Calculated properties

formula, symmetry, case, theory, result
InAlP2, P-4m2, -0.8% biaxial strain in the (001) plane, LDA, lowest Γ-point phonon frequency excluding acoustic modes (imaginary reported as negative) 96.91 cm-1
MoO₃Pb, "Pm3̄m, No. 221", at 20 GPa, LDA, electronic density of states near the Fermi level (within about 0.2 eV) 0.338 states/eV per atom
Mo₃S₅Se₃W, "Pm, No. 6", +3% uniaxial strain along [010], PET-OMat-S+D3(BJ) (machine-learned potential), ΔE vs. the undeformed cell 8.850 meV atom⁻¹; uniaxial stress (tension positive) 4.979 GPa
AlNbO₄, "Cmmm, No. 65", -, SevenNet-l3i5 (machine-learned potential), Hill shear modulus 103.3 GPa; Hill Young's modulus EH 265.1 GPa; Poisson's ratio (Voigt–Reuss–Hill average) 0.282; longitudinal wave speed cL in a polycrystal 8.457 km/s; vt (polycrystal) 4.656 km/s; Debye temperature ΘD from the average sound velocity 701.6 K